{"formula": "NaBaCdP", "sg": "No. 129", "xc": "PET-OMat-S (machine-learned potential)", "ΔH_f [eV per atom]": -0.37}
{"formula": "AgNCO", "sg": "No. 2", "xc": "SevenNet-l3i5 (machine-learned potential)", "remark": "doubtful: it includes the strain energy of another functional's geometry", "ΔH_f [eV per atom]": 0.33}
{"formula": "TiNb₅Ir₂", "sg": "No. 115", "xc": "DFT (LDA)", "remark": "doubtful: it includes the strain energy of another functional's geometry", "ΔH_f [eV per atom]": -0.46}
{"formula": "BaCu₂Bi₄", "sg": "No. 65", "xc": "r2SCAN+D3(BJ)", "ΔH_f [eV per atom]": -0.09}
{"formula": "Ba₆ZnAu", "sg": "No. 139", "xc": "DFT-PBEsol", "ΔH_f [eV per atom]": -0.20}
{"formula": "Ni₂CuSn", "sg": "No. 123", "xc": "r2SCAN+rVV10", "ΔH_f [eV per atom]": -0.10}
{"formula": "MgSn2Se2Te", "sg": "Fmm2", "xc": "OFR2", "ΔH_f [eV per atom]": -0.58}
{"formula": "LaMnPdSb₂", "sg": "No. 129", "xc": "DFT-r2SCAN", "ΔH_f [eV per atom]": -0.75}
{"formula": "Zr4CuAl", "sg": "P4/mmm", "xc": "DFT-PBEsol", "ΔH_f [eV per atom]": -0.21}
{"formula": "BaGa₂B₂O₇", "sg": "No. 63", "xc": "r2SCAN+rVV10", "remark": "doubtful: it includes the strain energy of another functional's geometry", "ΔH_f [eV per atom]": -2.63}
{"formula": "SrHF", "sg": "P4/nmm", "xc": "DFT-PBEsol", "ΔH_f [eV per atom]": -2.26}
{"formula": "Pb4SnSe2Te3", "sg": "R3m", "xc": "rSCAN", "remark": "doubtful: it includes the strain energy of another functional's geometry", "ΔH_f [eV per atom]": -0.51}